{"compound": "SnSi3C4", "space_group": "P-43m", "system": "-0.5% uniaxial strain along [111]", "method": "PBE", "average volume per atom [Å³/atom]": 11.8}
{"compound": "BaCoV₃O₈", "space_group": "R3̄m", "method": "PBE+U", "average volume per atom [Å³/atom]": 15.2}
{"compound": "Al5PAs2Sb2", "space_group": "R3m", "method": "LDA", "average volume per atom [Å³/atom]": 24.4}
{"compound": "TaAs2", "space_group": "C2/m", "method": "MACE-MPA-0 (machine-learned potential)", "average volume per atom [Å³/atom]": 18.2}